Calculated properties

With transition-state theory on r2SCAN+rVV10, we obtain for the reaction [C4H9S]* + Si(OH)(OtBu)3 → OH* + [C4H9S]Si(OtBu)3 (Si(OH)(OtBu)3 = tris(tert-butoxy)(hydroxy)silane) at a full inhibitor layer of butanethiol (bound by BuSH → C4H9S* + ½ H2; 6.1 per nm²), less one molecule per cell, on W (110), bare (1.48 nm² cell, gas at 10 Pa) (remark: not checked against measurements; a surface atom is drawn up, over an unknown barrier; an inhibitor lifts off the surface, over an unknown barrier; from a constrained structure, not a true saddle; the reference layer relaxed to a lower form; with estimated vibrations) a log10 of the prefactor of the reaction from the adsorbed state in s⁻¹ (250 °C) of 11.5 and a log10 of the rate constant of the reaction from the adsorbed state in s⁻¹ (250 °C) of -77.2.

With transition-state theory on r2SCAN+rVV10, we obtain for the reaction Mo(C6H6)(C6H6·H)* + H2 → MoH(C6H6)* + C6H6·H2 on methylated amorphous SiO2 (a model of SiOCH), with 2.8 Si-CH3 and 1.4 OH per nm², carrying the product of O-H* + Mo(C6H6)2 → O-Mo(C6H6)(C6H6·H)* (1.45 nm² cell, gas at 10 Pa) (remark: not checked against measurements; a lower path may exist; one patch of a glass that a learned potential made; the slab may have a lower form; with estimated vibrations) a log10 of the prefactor of the reaction from the adsorbed state in s⁻¹ (250 °C) of 10.0 and a log10 of the rate constant of the reaction from the adsorbed state in s⁻¹ (250 °C) of 2.1.

With transition-state theory on r2SCAN+rVV10, we obtain for the reaction [C6H4N3]* + Mo(CO)6 → [C6H4N3]Mo(CO)5* + CO at a full inhibitor layer of benzotriazole (bound by benzotriazole → C6H4N3* + ½ H2; 5.0 per nm²), less one molecule per cell, on clean TiN(100) (1.78 nm² cell, gas at 10 Pa) (remark: not checked against measurements; from a constrained structure, not a true saddle; with estimated vibrations) a log10 of the prefactor of the reaction from the adsorbed state in s⁻¹ (250 °C) of 10.6 and a log10 of the rate constant of the reaction from the adsorbed state in s⁻¹ (250 °C) of -30.4.